First-principles data

When BaTiO3 (P4mm) is measured, the band gap is 3.2 eV (tetragonal).
Task: estimate the HSEsol result for tetragonal BaTiO3 (space group P4mm).
Answer: calculated band-gap energy 3.21 eV

Task: estimate the GFN1-xTB (tight binding) result for InGaAlP3 (space group Imm2).
Answer: mean atomic volume 23.1 Å^3/atom

Task: estimate the DFT-PBE result for Ni$_4$AgCuSn$_2$ (space group R$\bar{3}$m) (+0.8% biaxial strain in the (0001) plane).
Answer: unit cell dimension a 4.336 angstrom, unit-cell parameter c 21.09 angstrom, volumetric mass density 9.337 g/cm3, avg. NN distance r$_{NN}$ 2.567 angstrom, min. Sn–1NN distance 2.567 angstrom and longest Sn bond length in the first coordination shell 3.059 angstrom

Task: estimate the DFT (LDA) result for Sn4Hf3GeN8 (space group Pm) (+1% biaxial strain in the (100) plane).
Answer: longest Sn bond length in the first coordination shell 2.278 angstrom and lattice strain perpendicular to the (100) planes -0.864 %